Simulation summary

V3BrCl2F6 (C2/m) by r2SCAN+U+rVV10 => volume 17 Å³ per atom
V8O (P42/mnm) by r2SCAN => net moment 0.0 μB per atom
(0001)-oriented SbSiSe3 surface (P-31m) by r2SCAN+rVV10 => surface energy 0.1 J/m²
LaMoO3 (Pnma) by r2SCAN+U with independent particles and r2SCAN+U's gap => Abbe number 16.3, spread of the onset of absorption between polarisations 0.10 eV, electronic permittivity by independent particles 5.27, absorption coefficient at 589 nm 0.00 per μm, limiting solar efficiency of a film 30 nm thick 0.9 %
K2MgTe2 (Ibam) by r2SCAN+rVV10 => energy of formation -1.2 eV per atom
AcAl2N3 (Cmc21) by r2SCAN => energy of formation -1.5 eV per atom
LiGa6Si (Imm2) by r2SCAN+rVV10 => energy of formation -0.1 eV per atom
Heusler Ru2TiSn (Fm-3m) by r2SCAN => energy of formation -0.6 eV per atom